Calculated properties

With r2SCAN+rVV10, we obtain for the reaction Ru(tmm)(CO)3 → RuC7H6O3* (in which its C bonds to the surface's O; Ru(tmm)(CO)3 = tricarbonyl(trimethylenemethane)ruthenium) on hydroxylated m-ZrO2(-111) with 4.5 × 10¹⁴ bridging OH/cm² (1.33 nm² cell) a C-O distance at the transition state (a bond that the reaction forms) of 1.72 Å and a lower bound on the transition state's imaginary frequency of 201 cm-1.